Calculated properties

Task: estimate the rev-vdW-DF2 result for SnTi2Te6 in P-31m.
Answer: density of states within about 0.2 eV of the Fermi level 0.662 states/eV per atom

Q: What does DFT (PBEsol) give for W3VSi2C6 in P3m1 (under 10 GPa)?
A: The lowest optical phonon at the zone centre (negative if imaginary) is 17.30 cm⁻¹.

Q: What does r2SCAN meta-GGA give for InGa5As5Sb in P3m1 (remark: without LO-TO splitting)?
A: The highest zone-center phonon is 268 cm-1.

Q: What does r2SCAN meta-GGA give for YPtGe in P63mc (remark: doubtful)?
A: The formation energy is -1.18 eV/atom.

Task: estimate the optB88-vdW result for Au2HgGeS2Te2 in C2.
Answer: volume 29.0 Å³/atom

Q: What does HSE06 hybrid DFT give for RhPSe in P213 (under 10 GPa)?
A: The computed band gap is 1.97 eV.

Q: What does DFT (PBEsol) give for Lu3AgGa2 in P4/mmm?
A: The formation energy is -0.49 eV/atom.

Q: What does r2SCAN meta-GGA give for GdYIr3Ga in R3m (remark: without LO-TO splitting)?
A: The highest zone-center phonon is 267 cm-1.

Task: estimate the r²SCAN+SOC result for In2B4As3N3 in P3m1.
Answer: computed band gap 0.00 eV

Task: estimate the MACE-MPA-0+D3(BJ) (machine-learned potential) result for double perovskite Ba2LuNbO6.
Answer: volume 14.8 Å³/atom

Q: What does HSE06 hybrid DFT give for LiYAl4 in P-3m1?
A: The density of states within about 0.4 eV of the Fermi level is 0.345 states/eV per atom.

Task: estimate the PET-OMat-S (machine-learned potential) result for LaNi2Ga in P63/mmc.
Answer: shear modulus (Hill average) 30.44 GPa, Young's modulus (Hill average) 81.17 GPa, elastic constant C11 158.3 GPa, elastic constant C12 72.74 GPa, elastic constant C13 48.83 GPa and elastic constant C33 100.7 GPa

Q: What does r²SCAN+rVV10+SOC give for K4SnGeSe2Te2 in Pm?
A: The hole mass (harmonic mean over directions) is 0.406 m_e.

Task: estimate the revTPSS result for B2GaAl2N5 in I-4m2.
Answer: computed band gap 2.54 eV

Q: What does PET-OMat-S (machine-learned potential) give for Al2SbAs in P4/mmm (+2.4% [110] uniaxial strain)?
A: The volume is 21.8 Å³/atom.

Task: estimate the PBEsol+SOC result for β-tin.
Answer: density of states within about 0.2 eV of the Fermi level 0.482 states/eV per atom and mean Fermi velocity 12.30 10⁵ m/s